Calculated properties

## AlSiCN (P3m1), p-type conduction
HSE06 + SOC results
Seebeck coefficient at 900 K (doping 1e+18 per cm³): 737 μV/K
Seebeck coefficient at 900 K (doping 1e+19 per cm³): 538 μV/K
Seebeck coefficient at 900 K (doping 1e+20 per cm³): 341 μV/K
Seebeck coefficient at 900 K (doping 1e+21 per cm³): 153 μV/K

## CaCuN (P42/mmc), electrons
HSE06 + SOC results
Seebeck coefficient at 900 K (doping 1e+18 per cm³): -660 μV/K
Seebeck coefficient at 900 K (doping 1e+19 per cm³): -465 μV/K
Seebeck coefficient at 900 K (doping 1e+20 per cm³): -268 μV/K
Seebeck coefficient at 900 K (doping 1e+21 per cm³): -87 μV/K

## In2O(PO4) (P-1), holes
r2SCAN + SOC results
Seebeck coefficient at 900 K (doping 1e+18 per cm³): 799 μV/K
Seebeck coefficient at 900 K (doping 1e+19 per cm³): 601 μV/K
Seebeck coefficient at 900 K (doping 1e+20 per cm³): 402 μV/K
Seebeck coefficient at 900 K (doping 1e+21 per cm³): 203 μV/K